Calculated properties

Ta$_{3}$HfMn$_{2}$Sb$_{2}$ in Pm, No. 6 was studied in DFT-PBE, where its mean bond length at the Mn site for 2-fold coordination equals 2.578 Å and its mean bond length at the Hf site for 2-fold coordination equals 2.568 Å.